First-principles data

Calculations on the etch step *NH + HF(g) → F (on 1 Ga) + *NH-H (HF splitting its H-F bond; once the site has reacted with 1 HF) on clean GaN(10-10) surface (0.99 nm² cell) with r2SCAN+rVV10 yield a N-H distance at the transition state (a bond that the reaction forms) of 1.38 Å, a fluorine–hydrogen separation in the transition state for the bond that breaks of 1.10 Å and a lower bound on the magnitude of the TS imaginary frequency of 398 cm^-1.
With r2SCAN+rVV10, we obtain for the reaction O-SiH2I* + NH2 → O-SiHI* + NH3 (hydrogen abstraction by a radical; following O-H* + SiH2I2 → O-SiH2I* + HI; the grafted Si is bonded to one O of the surface) on OH-terminated α-cristobalite SiO2(101) with 4.9 OH nm⁻² as single silanols (1.63 nm² cell) a TS bond length of the new N-H bond of 1.64 Å, a saddle-point distance R(Si···H) of the bond broken in the reaction of 1.54 Å and a lower bound on the magnitude of the TS imaginary frequency of 308 cm^-1.
Calculations on the reaction N-SiH2I* + NH2 → N-SiHI* + NH3 (hydrogen abstraction by a radical; following N-H* + SiH2I2 → N-SiH2I* + HI; the grafted Si is bonded to one NH of the surface) on NH2/NH-terminated β-Si3N4(0001) (6.0 and 6.0 nm⁻², respectively) (1.50 nm² cell) with r2SCAN+rVV10 yield a TS bond length of the new N-H bond of 1.65 Å, a saddle-point distance R(Si···H) of the bond broken in the reaction of 1.55 Å and a lower bound on the magnitude of the TS imaginary frequency of 302 cm^-1.